Simulation summary

GaAlZn$_{4}$Ag$_{2}$Se$_{8}$ [#38] by DD-RSH-CAM -> theoretical band gap 2.3 eV
BiSbS$_{4}$ [#8] by DFT-LDA (remark: doubtful: it includes the strain energy of another functional's geometry) -> mixing enthalpy with respect to C2/m BiS$_{2}$ and C2/m SbS$_{2}$ 0.985 meV per atom
(0 0 1)-oriented CrNbTe$_{5}$ surface [#11], 20.1-Å-thick slab by DFT (PBEsol) -> work function Φ 4.6 eV
(10$\bar{1}$1)-oriented Mo$_{3}$N$_{2}$ surface [#166], 4.9-Å-thick slab by SevenNet-0 (machine-learned potential) -> specific surface energy 1.4 J m⁻²
(11$\bar{2}$0)-oriented Ni$_{2}$Co$_{3}$Fe$_{2}$ surface [#160], 4.9-Å-thick slab by DFT (PBEsol) -> work function Φ 4.4 eV
V$_{3}$NbO$_{10}$ [#1] by evGW0@PBEsol -> theoretical band gap 3.7 eV
NpSi2 [C2/c] by vdW-DF2 -> density of states N(E) averaged over approximately E$_{F}$ ± 0.4 eV 1.330 states/eV per atom, maximum local spin moment 3.530 μB
CoIr$_{2}$Mo [#63], Rh substituting for Co, 1 of 8 replaced by r2SCAN meta-GGA -> density of states N(E) averaged over approximately E$_{F}$ ± 0.4 eV 0.799 states/eV per atom
PtCs$_{2}$I$_{2}$Br$_{2}$ [#25] by DFT (PBEsol) -> Hill-averaged shear modulus G$_{H}$ 5.39 GPa, VRH Young's modulus 13.47 GPa, largest normal-mode wavenumber at the simulation cell's Brillouin-zone center 211.4 cm⁻¹, Poisson's ratio (Voigt–Reuss–Hill average) 0.249, aggregate compressional wave velocity V$_{P}$ 1.858 km s⁻¹, transverse sound velocity v$_{t}$ of the polycrystalline aggregate 1.074 km s⁻¹
(0 1 0)-oriented Ca$_{4}$PBr$_{5}$ surface [#12], 6.2-Å-thick slab by r2SCAN meta-GGA -> specific surface energy 0.6 J m⁻²
(1 0 1)-oriented SnAg surface [#87], 8.9-Å-thick slab by r2SCAN meta-GGA -> nearest-neighbor distance averaged over all atoms 2.854 Å, vertical distance between the film's topmost and bottommost nuclei 7.784 Å, smallest interatomic separation 2.795 Å
AuHf$_{4}$C$_{2}$S [#187], neutral Kr interstitial, relative to the pure elements, supercell of 32 atoms by HSE06 hybrid DFT (remark: doubtful: it includes the strain energy of another functional's geometry) -> defect formation energy 7.5 eV